Simulation summary

An O atom (bonded to 2 In and 1 Ga; 3.88 Å from the defect) at interstitial H (charge +1; as a hydroxyl; nearest metals Ga at 2.3 Å, Ga at 2.5 Å, Ga at 2.6 Å, In at 2.7 Å and In at 3.5 Å) in amorphous indium gallium zinc oxide with an atomic ratio of In:Ga:Zn = 2:2:1 was studied in LAK on r²SCAN geometries (remark: such values missed their lab check; a learned potential made the glass; includes a lasting rearrangement of the glass), where its NQCC C_Q for ¹⁷O equals 6.16 MHz.
Within HSE06 on r²SCAN geometries, an O atom (bonded to 1 In, 1 Ga and 1 Zn at 1.82 to 2.06 Å) in reduced-density amorphous InGaZnO$_{4}$ (ρ = 5.24 g cm⁻³) (undefected host, quenched structure no. 1) (remark: such values missed their lab check; a learned potential made the glass) is found to have a NQCC C_Q for ¹⁷O of 5.63 MHz.
An O atom (bonded to 1 In, 1 Ga and 1 Zn; 3.54 Å from the defect) at an O vacancy holding one H (charge +1; as H on metal; the missing O was bonded to 2 In and 2 Zn; nearest metals Zn at 1.8 Å, In at 2.2 Å, Zn at 2.6 Å, In at 3.1 Å and Ga at 3.1 Å) in amorphous indium gallium zinc oxide with an atomic ratio of In:Ga:Zn = 3:1:1 was studied in r2SCAN (remark: such values missed their lab check; a learned potential made the glass), where its NQCC C_Q for ¹⁷O equals -2.74 MHz and its quadrupolar asymmetry parameter η$_{Q}$ equals 0.62.
An O atom (bonded to 2 In and 2 Ga; 2.35 Å from the defect) at interstitial H (charge -1; as a hydroxyl; nearest metals Ga at 2.4 Å, Ga at 2.4 Å, Ga at 2.5 Å, In at 2.7 Å and In at 2.9 Å) in amorphous indium gallium zinc oxide with an atomic ratio of In:Ga:Zn = 1:4:1 was studied in r2SCAN (remark: such values missed their lab check; a learned potential made the glass; metals trap two of the electrons, and in HSE06 such forms are almost never as stable as charge +1; includes a lasting rearrangement of the glass), where its NQCC C_Q for ¹⁷O equals 1.79 MHz and its quadrupolar asymmetry parameter η$_{Q}$ equals 0.31.
An O atom (bonded to 1 In and 3 Zn; 2.90 Å from the defect) at an O vacancy (charge 0; the missing O was bonded to 1 Ga and 3 Zn; nearest metals Ga at 1.4 Å, Zn at 1.7 Å, Zn at 2.0 Å, Zn at 2.2 Å and In at 2.9 Å) in amorphous indium gallium zinc oxide with an atomic ratio of In:Ga:Zn = 1:1:2 was studied in r2SCAN (remark: such values missed their lab check; a learned potential made the glass), where its NQCC C_Q for ¹⁷O equals -1.43 MHz and its quadrupolar asymmetry parameter η$_{Q}$ equals 0.74.
An O atom (neighbours Ga at 1.87 Å (which has 4 O), Ga at 1.91 Å (4 O), Ga at 1.93 Å (4 O); 1.81 Å from the defect) at an O vacancy (charge +2; the missing O was bonded to 2 Ga and 2 Zn; nearest metals Ga at 2.2 Å, Ga at 2.4 Å, Zn at 2.5 Å, Zn at 2.7 Å and Ga at 3.0 Å) in a-GaZnO (Ga:Zn = 5:1) was studied in r2SCAN (remark: such values missed their lab check; a learned potential made the glass; includes a lasting rearrangement of the glass), where its NQCC C_Q for ¹⁷O equals 4.10 MHz and its quadrupolar asymmetry parameter η$_{Q}$ equals 0.76.
An O atom (neighbours In at 2.09 Å (which has 6 O), In at 2.11 Å (6 O), In at 2.19 Å (5 O); 3.45 Å from the defect) at an O vacancy (charge 0; the missing O was bonded to 4 In; nearest metals In at 2.1 Å, In at 2.2 Å, In at 2.6 Å, In at 2.7 Å and Zn at 3.3 Å) in amorphous In-Zn oxide (In:Zn = 5:1) was studied in r2SCAN (remark: such values missed their lab check; a learned potential made the glass; the structure isn't a minimum in HSE06), where its NQCC C_Q for ¹⁷O equals 5.22 MHz and its quadrupolar asymmetry parameter η$_{Q}$ equals 0.69.
An O atom (neighbours Ga at 1.83 Å (which has 3 O), Zn at 1.90 Å (4 O), Zn at 2.02 Å (5 O); 2.44 Å from the defect) at an O vacancy holding one H (charge -1; as H on metal; the missing O was bonded to 2 Ga and 1 Zn; nearest metals Ga at 1.8 Å, Zn at 1.9 Å, Ga at 2.7 Å, Ga at 3.1 Å and Ga at 3.4 Å) in amorphous indium gallium zinc oxide with an atomic ratio of In:Ga:Zn = 1:1:4 was studied in r2SCAN (remark: such values missed their lab check; a learned potential made the glass; it may ionize in a larger cell; metals trap two of the electrons, and in HSE06 such forms are almost never as stable as charge +1; the sign means little, as η is near 1), where its NQCC C_Q for ¹⁷O equals 2.73 MHz and its quadrupolar asymmetry parameter η$_{Q}$ equals 0.91.
An O atom (bonded to 2 In and 2 Zn; 3.91 Å from the defect) at interstitial H (charge -1; as H on metal; nearest metals Zn at 1.6 Å, Ga at 1.8 Å, In at 3.0 Å, In at 3.2 Å and Zn at 3.3 Å) in amorphous indium gallium zinc oxide with an atomic ratio of In:Ga:Zn = 2:1:1 was studied in HSE06 on r²SCAN geometries (remark: such values missed their lab check; a learned potential made the glass; usually not the lowest form at this charge), where its NQCC C_Q for ¹⁷O equals 2.03 MHz.
Within LAK on r²SCAN geometries, an O atom (bonded to 2 In and 3 Zn at 2.11 to 2.25 Å) in a-InZnO (In:Zn = 1:2) (undefected host, quenched structure no. 1) (remark: such values missed their lab check; a learned potential made the glass) is found to have a NQCC C_Q for ¹⁷O of 2.33 MHz.
Within r2SCAN, an O atom (bonded to 1 In and 2 Ga; 2.60 Å from the defect) at interstitial H (charge -1; as a hydroxyl; nearest metals Ga at 2.4 Å, In at 2.6 Å, In at 2.7 Å, Ga at 2.8 Å and Ga at 2.9 Å) in a-InGaO (In:Ga = 1:1) (remark: such values missed their lab check; a learned potential made the glass; the structure isn't a minimum in HSE06; metals trap two of the electrons, and in HSE06 such forms are almost never as stable as charge +1; includes a lasting rearrangement of the glass) is found to have a NQCC C_Q for ¹⁷O of 6.18 MHz and a quadrupolar asymmetry parameter η$_{Q}$ of 0.37.
Within LAK on r²SCAN geometries, an O atom (bonded to 3 In; 3.87 Å from the defect) at interstitial H (charge +1; as a hydroxyl; nearest metals In at 2.9 Å, In at 2.9 Å, In at 2.9 Å, In at 3.1 Å and In at 3.1 Å) in amorphous In$_{2}$O$_{3}$ (remark: such values missed their lab check; a learned potential made the glass; the sign means little, as η is near 1) is found to have a NQCC C_Q for ¹⁷O of 4.38 MHz.